When K2MoO4 (#227) is calculated with DD-r²SCANH with spin-orbit coupling, the bandgap difference (lowest direct − fundamental, DD-r2SCANH) is 0.04 eV.
When B2Be5F16 (#5) is calculated with DD-r²SCANH, the bandgap difference (lowest direct − fundamental, DD-r2SCANH) is 0.02 eV.
When Li5CuO3 (Cmme) is calculated with DD-r²SCANH with spin-orbit coupling, the bandgap difference (lowest direct − fundamental, DD-r2SCANH) is 0.00 eV.
When beta-O5V2 is calculated with DD-r²SCANH, the bandgap difference (lowest direct − fundamental, DD-r2SCANH) is 0.32 eV.
When elpasolite Rb2KGaF6 (Fm-3m) is calculated with DD-r²SCANH with spin-orbit coupling, the bandgap difference (lowest direct − fundamental, DD-r2SCANH) is 0.00 eV.
We ran DD-r²SCANH on ClLi4N (#166) and found that its bandgap difference (lowest direct − fundamental, DD-r2SCANH) is 0.23 eV.
We ran DD-r²SCANH with spin-orbit coupling on LiLuSiO4 (I-4) and found that its bandgap difference (lowest direct − fundamental, DD-r2SCANH) is 0.25 eV.
We ran DD-r²SCANH with spin-orbit coupling on BiO7P2Rb (#8) and found that its bandgap difference (lowest direct − fundamental, DD-r2SCANH) is 0.35 eV.
When AgAsCl6Cs2 (#99) is calculated with DD-r²SCANH with spin-orbit coupling, the bandgap difference (lowest direct − fundamental, DD-r2SCANH) is 0.00 eV.
When HgO4S (#15) is calculated with DD-r²SCANH with spin-orbit coupling, the bandgap difference (lowest direct − fundamental, DD-r2SCANH) is 0.02 eV.
When BaSr3S4 (Pm-3m) is calculated with DD-r²SCANH with spin-orbit coupling, the bandgap difference (lowest direct − fundamental, DD-r2SCANH) is 0.00 eV.
We ran DD-r²SCANH with spin-orbit coupling on LaSe2Tl (#194) and found that its bandgap difference (lowest direct − fundamental, DD-r2SCANH) is 0.61 eV.
When Al2GaLi3O6 (#12) is calculated with DD-r²SCANH with spin-orbit coupling, the bandgap difference (lowest direct − fundamental, DD-r2SCANH) is 0.26 eV.
When F6MgSi (#102) is calculated with DD-r²SCANH, the bandgap difference (lowest direct − fundamental, DD-r2SCANH) is 0.00 eV.
We ran DD-r²SCANH with spin-orbit coupling on B2HfHgO6 (#148) and found that its bandgap difference (lowest direct − fundamental, DD-r2SCANH) is 0.71 eV.
When Cs3S4Ta (#198) is calculated with DD-r²SCANH with spin-orbit coupling, the bandgap difference (lowest direct − fundamental, DD-r2SCANH) is 0.02 eV.
When elpasolite Cs2NaBiF6 (Fm-3m) is calculated with DD-r²SCANH with spin-orbit coupling, the bandgap difference (lowest direct − fundamental, DD-r2SCANH) is 0.40 eV.
We ran DD-r²SCANH with spin-orbit coupling on BBaF3O (#14) and found that its bandgap difference (lowest direct − fundamental, DD-r2SCANH) is 0.15 eV.
We ran DD-r²SCANH on BC2N (#25) and found that its bandgap difference (lowest direct − fundamental, DD-r2SCANH) is 0.23 eV.
We ran DD-r²SCANH with spin-orbit coupling on double perovskite Ba2InNbO6 and found that its bandgap difference (lowest direct − fundamental, DD-r2SCANH) is 0.06 eV.
When CsIrS2 (R-3m) is calculated with DD-r²SCANH with spin-orbit coupling, the bandgap difference (lowest direct − fundamental, DD-r2SCANH) is 0.19 eV.
We ran DD-r²SCANH with spin-orbit coupling on orthorhombic BaCu2S2 and found that its bandgap difference (lowest direct − fundamental, DD-r2SCANH) is 0.00 eV.
We ran DD-r²SCANH with spin-orbit coupling on KTaI3Cl3 (R3m) and found that its bandgap difference (lowest direct − fundamental, DD-r2SCANH) is 0.00 eV.
We ran DD-r²SCANH with spin-orbit coupling on Ba2InPaO6 (Fm-3m) and found that its bandgap difference (lowest direct − fundamental, DD-r2SCANH) is 0.00 eV.
When BiCaCs (#129) is calculated with DD-r²SCANH with spin-orbit coupling, the bandgap difference (lowest direct − fundamental, DD-r2SCANH) is 0.12 eV.
When LiBO2 (Pca21) is calculated with DD-r²SCANH, the bandgap difference (lowest direct − fundamental, DD-r2SCANH) is 0.30 eV.
We ran DD-r²SCANH with spin-orbit coupling on Ba2HfO6Sn (#123) and found that its bandgap difference (lowest direct − fundamental, DD-r2SCANH) is 0.09 eV.
When K4Na2O6Te (#14) is calculated with DD-r²SCANH with spin-orbit coupling, the bandgap difference (lowest direct − fundamental, DD-r2SCANH) is 0.00 eV.
We ran DD-r²SCANH with spin-orbit coupling on CaN2Sn (#166) and found that its bandgap difference (lowest direct − fundamental, DD-r2SCANH) is 0.04 eV.
We ran DD-r²SCANH with spin-orbit coupling on pyrite-type MgTe2 and found that its bandgap difference (lowest direct − fundamental, DD-r2SCANH) is 0.00 eV.
When SrSiO3 (P212121) is calculated with DD-r²SCANH with spin-orbit coupling, the bandgap difference (lowest direct − fundamental, DD-r2SCANH) is 0.12 eV.
When Be4I6O (#146) is calculated with DD-r²SCANH with spin-orbit coupling, the bandgap difference (lowest direct − fundamental, DD-r2SCANH) is 0.00 eV.